DFT-r2SCAN gives Sr4Sc2C in I41/amd (at 3 GPa) a V/N of 32.7 Å³/atom.